DD-PBE0 on HSE06 geometries predicts that interstitial H next to interstitial H in monoclinic HfO2 (space group P21/c) (charge -1, spin 1/2, about Ci symmetry, nucleus: Hf with 7 O at 2.04 to 2.25 Å, 4.39 Å from the atom with the most spin, mean of 2 alike) (remark: hardly checked against measurements for such a metal; this charge is never the stable one; the orbital term is left out, and may be large; the isotropic part lacks core polarization) has a Hf-177 isotropic HFCC of 17.1 MHz and an axial part (A∥ − A_iso)/2 of the ¹⁷⁷Hf hyperfine tensor of 0.42 MHz.